First-principles data

According to DFT (PBEsol), CuRh (#123) has a compression modulus of 220 GPa.

According to PET-OMAD-S (machine-learned potential), VWC (#31) has a compression modulus of 277 GPa.

According to DFT (PBEsol), ZrTi2B6 (#166) has a compression modulus of 257 GPa.

According to PET-MAD-S 1.6 (machine-learned potential), Ti2NbMoN4 (#65) has a compression modulus of 271 GPa.